Calculated properties

- gaseous Mo(C2H4)(CO)3, name: tricarbonyl(ethylene)molybdenum: ωB97M-V//ωB97X-D3(BJ) 2S+1 (ground state) 1
- gas-phase DEA channel GeCl2(C2H4) + e⁻ → GeCl2⁻ + C2H4: PBE0-D3(BJ)//ωB97X-D3(BJ) (remark: not checked against measurements) thermochemical threshold at 0 K -1.16 eV